Task: estimate the MS2 result for tetragonal Ga$_3$NAs$_2$ in I-4m2 (remark: doubtful: it includes the strain energy of another functional's geometry).
Answer: ΔH$_f$ -0.13 eV per atom